Ti<sub>3</sub>WO<sub>8</sub> [P2/m]; r²SCAN+U; highest magnetic moment on any atom 0.84 μ_B; volume magnetization μ<sub>0M</sub> 0.00 T; energy change from FM to the most stable non-FM ordering -129.8 meV per magnetic atom
B2 MnNi; r2SCAN; highest magnetic moment on any atom 3.78 μ_B; volume magnetization μ<sub>0M</sub> 2.25 T; absolute value of the spin polarization at E<sub>F</sub> 39 %; energy change from FM to the most stable non-FM ordering 139 meV per magnetic atom